{"formula": "Pb4SnS5", "sg": "C2/m", "case": "(010) surface, 6.2 Å film", "xc": "SevenNet-l3i5 (machine-learned potential)", "surface energy γ [J/m^2]": 0.43}
{"formula": "AuGa2", "sg": "Fm-3m", "case": "(111) surface, 7.0 Å film", "xc": "r²SCAN+rVV10", "remark": "doubtful: it includes the strain energy of another functional's geometry", "surface energy γ [J/m^2]": 0.91}
{"formula": "Hf2Ni4ZnAl", "sg": "P-3m1", "case": "(11-20) surface, 10.1 Å film", "xc": "LDA", "remark": "doubtful: it includes the strain energy of another functional's geometry", "surface energy γ [J/m^2]": 2.55}
{"formula": "(0 0 1) Ag8 Rh1 surface", "sg": "#139", "case": "8.1 Å slab", "xc": "r²SCAN+SOC", "remark": "doubtful: it includes the strain energy of another functional's geometry", "surface energy γ [J/m^2]": 1.14}
{"formula": "(11-20) Ga2 Pd1 Pt1 Zr2 surface", "sg": "#187", "case": "6.7 Å slab", "xc": "optPBE-vdW", "remark": "doubtful: it includes the strain energy of another functional's geometry", "surface energy γ [J/m^2]": 1.78}
{"formula": "(1 0 0) Ba2 Ge6 Sr1 surface", "sg": "#71", "case": "9.3 Å slab", "xc": "r2SCAN", "surface energy γ [J/m^2]": 0.68}
{"formula": "(11-20) C3 Nb2 Ta1 Ti1 surface", "sg": "#160", "case": "4.7 Å slab", "xc": "HSE06", "remark": "doubtful: it includes the strain energy of another functional's geometry", "surface energy γ [J/m^2]": 3.50}
{"formula": "(1 0 0) Mg3 Pt7 surface", "sg": "#12", "case": "13.9 Å slab", "xc": "r²SCAN+D3(BJ)", "surface energy γ [J/m^2]": 2.00}
{"formula": "(0 1 0) Ca3 Sr1 Zn1 surface", "sg": "#8", "case": "6.2 Å slab", "xc": "r2SCAN", "surface energy γ [J/m^2]": 0.55}
{"formula": "Rb2K2CdP2", "sg": "R-3m", "case": "(11-20) surface, 11.6 Å film", "xc": "PBEsol", "surface energy γ [J/m^2]": 0.26}
{"formula": "(1 1 0) In1 Pd3 Sn2 surface", "sg": "#63", "case": "12.2 Å slab", "xc": "PBEsol", "surface energy γ [J/m^2]": 1.14}
{"formula": "(1 0 1) Fe4 Ru1 Zr5 surface", "sg": "#123", "case": "6.2 Å slab", "xc": "PET-OMat-S (machine-learned potential)", "surface energy γ [J/m^2]": 2.20}
{"formula": "DyAgPb", "sg": "P63mc", "case": "(10-10) surface, 4.1 Å film", "xc": "PET-OMat-S (machine-learned potential)", "surface energy γ [J/m^2]": 0.91}
{"formula": "(1 1 0) Mo1 Nb1 Ta1 W1 surface", "sg": "#99", "case": "4.5 Å slab", "xc": "LDA", "remark": "doubtful: it includes the strain energy of another functional's geometry", "surface energy γ [J/m^2]": 3.10}
{"formula": "(1 0 0) Pd1 Te5 surface", "sg": "#10", "case": "15.3 Å slab", "xc": "r2SCAN", "surface energy γ [J/m^2]": 0.29}
{"formula": "(11-20) As2 Cu1 Pd1 Sr2 surface", "sg": "#187", "case": "6.3 Å slab", "xc": "MACE-MPA-0 (machine-learned potential)", "surface energy γ [J/m^2]": 0.85}
{"formula": "ZnPbF6", "sg": "R-3", "case": "(10-10) surface, 4.6 Å film", "xc": "vdW-DF3-opt2", "remark": "doubtful: it includes the strain energy of another functional's geometry", "surface energy γ [J/m^2]": 0.58}
{"formula": "(1 1 0) In1 Nb1 Zr2 surface", "sg": "#123", "case": "9.9 Å slab", "xc": "HSE12s+SOC", "remark": "doubtful: it includes the strain energy of another functional's geometry", "surface energy γ [J/m^2]": 1.81}
{"formula": "(1 0 0) Mg2 Pd3 Zn4 surface", "sg": "#12", "case": "8.3 Å slab", "xc": "MACE-MPA-0 (machine-learned potential)", "surface energy γ [J/m^2]": 1.19}
{"formula": "(11-20) F6 K1 P1 surface", "sg": "#148", "case": "7.3 Å slab", "xc": "GAM", "remark": "doubtful: it includes the strain energy of another functional's geometry", "surface energy γ [J/m^2]": 0.08}
{"formula": "(11-20) Al3 As1 Ga1 Sb3 surface", "sg": "#156", "case": "6.4 Å slab", "xc": "r²SCAN-L", "remark": "doubtful: it includes the strain energy of another functional's geometry", "surface energy γ [J/m^2]": 0.55}
{"formula": "(10-10) Au2 Sb1 Sn1 surface", "sg": "#166", "case": "11.7 Å slab", "xc": "LDA", "remark": "doubtful: it includes the strain energy of another functional's geometry", "surface energy γ [J/m^2]": 1.00}
{"formula": "(1 0 0) Ca1 Cl2 Cs2 I2 surface", "sg": "#139", "case": "13.5 Å slab", "xc": "r2SCAN", "surface energy γ [J/m^2]": 0.21}
{"formula": "(1 1 0) Al1 Cu1 Pd1 Zn1 surface", "sg": "#99", "case": "8.6 Å slab", "xc": "PBEsol", "surface energy γ [J/m^2]": 1.34}
{"formula": "Al2PAs", "sg": "I-42d", "case": "(110) surface, 3.9 Å film", "xc": "PBEsol", "surface energy γ [J/m^2]": 0.73}
{"formula": "Sr3Mg2", "sg": "P4/mmm", "case": "(110) surface, 11.8 Å film", "xc": "r2SCAN", "surface energy γ [J/m^2]": 0.48}
{"formula": "(11-20) Se2 Sn1 Ta1 surface", "sg": "#187", "case": "8.5 Å slab", "xc": "r²SCAN+SOC", "surface energy γ [J/m^2]": 0.83}
{"formula": "(0 0 1) Al2 Ba1 Pt1 surface", "sg": "#63", "case": "14.6 Å slab", "xc": "rMS-RPBEl", "remark": "doubtful: it includes the strain energy of another functional's geometry", "surface energy γ [J/m^2]": 0.92}
{"formula": "(1 0 0) Ca2 In1 Pt2 surface", "sg": "#15", "case": "9.7 Å slab", "xc": "MACE-MPA-0 (machine-learned potential)", "surface energy γ [J/m^2]": 0.85}
{"formula": "(0 1 0) Al3 Ga1 P2 Sb2 surface", "sg": "#8", "case": "4.1 Å slab", "xc": "PBEsol", "surface energy γ [J/m^2]": 0.57}
{"formula": "PdCu8", "sg": "I4/mmm", "case": "(100) surface, 15.3 Å film", "xc": "r2SCAN", "surface energy γ [J/m^2]": 1.82}
{"formula": "(0 0 1) Cu1 Hf1 Si4 Zr1 surface", "sg": "#63", "case": "5.5 Å slab", "xc": "PBEsol", "surface energy γ [J/m^2]": 2.06}